Within r2SCAN-D4//ωB97X-D3(BJ), the gas-phase dissociative electron attachment e⁻ + SnCl3(hfac) → SnCl2(hfac)⁻ + Cl (hfac: hexafluoroacetylacetonato) (remark: not checked against measurements) is found to have an E_th (thermochemical, 0 K) of -0.77 eV.

the gas-phase dissociative ionization e⁻ + Hf(NiPr2)(OMe)3 → Hf(NiPr2)(OMe)2⁺ (rearranged) + OCH3 + 2 e⁻ was studied in r2SCAN-D4//ωB97X-D3(BJ) (remark: not checked against measurements), where its E_th (thermochemical, 0 K) equals 10.19 eV.

the gas-phase dissociative electron attachment e⁻ + TiCpBr2 → TiCpBr + Br⁻ was studied in CCSD(T)//ωB97X-D3(BJ) (remark: not checked against measurements; some of this molecule's thresholds have a large triples correction), where its E_th (thermochemical, 0 K) equals 0.60 eV.

Within r2SCAN-D4//ωB97X-D3(BJ), the gas-phase dissociative electron attachment e⁻ + SeMe(NHtBu) → Se(NHtBu) + CH3⁻ (remark: not checked against measurements) is found to have an E_th (thermochemical, 0 K) of 2.17 eV.